Calculated properties

## Br5CaKRb2 (No. 71)
r2SCAN+rVV10 results
ΔE(VB1–VB2): 0.00 eV

## C18H16CoN14O2 (No. 2)
r2SCAN+rVV10 results
total magnetic moment per atom: 0.06 μB/atom